Calculated properties

Formula & Symmetry & System & Method & Remark & Result \\
\hline
tetragonal YOF (1 0 0) & P4/nmm, #129 & 7.6 Å thick & DFT-r2SCAN & - & VBM depth below vacuum 5.51 eV \\
Nb$_{2}$Zr & P-6m2, #187 & - & DFT-PBEsol & - & volume 19.0 A^3/atom \\
ZnPbSeTe & R3m, #160 & 2D sheet, 2L & PBE+D3(BJ) & doubtful & VBM depth below vacuum 5.36 eV \\
ordered Cd$_{0.5}$Zn$_{0.5}$O (11-20) & R3m, #160 & 5.1 Å thick & DFT-PBE & - & calculated energy band gap 1.08 eV \\
MnCrGe2 & Fm-3m & (110) surface, 4.1 Å film & DFT (LDA) & - & average nearest-neighbor distance 2.529 Å; vertical distance between the film's topmost and bottommost nuclei 2.527 Å; shortest interatomic contact 2.520 Å \\
Pt$_{2}$CoFe$_{9}$ & P2/m, #10 & Vac$_{\mathrm{Fe}}$[0] (site 6 of 6), 24-atom host supercell & DFT-PBEsol & - & DOS near E$_{F}$ (about ±0.4 eV) 0.856 states/eV per atom; spin polarisation near the Fermi level -47.52 %; total magnetization of the cell 51.33 Bohr magnetons; maximum spin magnetic moment on a single atom 2.837 Bohr magnetons \\
AlInCdO$_{4}$ (11-20) & R3m, #160 & 8.4 Å thick & DFT-PBE & - & VBM depth below vacuum 5.84 eV \\
Ge2SSe & P21/m & sheet, 4 layers & rev-vdW-DF2 & doubtful & hole eff. mass (directional harmonic avg.) 0.528 m₀ \\